Calculated properties

At the r2SCAN level, Al₂WO₆ (#60) shows a net magnetic moment of 0.00 μB per atom. At the r2SCAN+rVV10 level, MnSc₂HfSe₆ (#193) (remark: the magnetic order is undecided) shows a net magnetic moment of 0.47 μB per atom. According to r2SCAN+rVV10, Ni₃BiN (#139) has a net magnetic moment of 0.00 μB per atom. At the r2SCAN+rVV10 level, Na₅Y₃Bi₂O₁₀ (#12) shows a net magnetic moment of 0.00 μB per atom. At the r2SCAN+rVV10 level, ScAlP (#62) shows a net magnetic moment of 0.00 μB per atom. At the r2SCAN level, Cr2GaC (R-3m) shows a net magnetic moment of 0.00 μB per atom. At the r2SCAN level, Ti₄VN₄ (#87) shows a net magnetic moment of 0.15 μB per atom. According to r2SCAN, Fe2CN (P-42m) has a net magnetic moment of 0.00 μB per atom.